| crystal | system | method | remark | reaction energy ΔE [eV] | ΔE to the best-site product found [eV] |
|---|---|---|---|---|---|
| clean, fully strained Si0.75Ge0.25(001)-2×1, lattice-matched in plane to Si (strain −1.0%) | reaction N (adatom) + Si (top layer) → N (top layer) + Si (adatom) (an adatom's exchange into the top layer), surface cell area 2.36 nm² | HSE06-D3(BJ)//r²SCAN+rVV10 | not checked against measurements; one random arrangement of the alloy | 0.72 | 0.49 |